rhombohedral Rh3Mg2Si (space group R-3m) by r2SCAN -> relative mass loss Δm/m0 for the first Mg removal step 8.6 %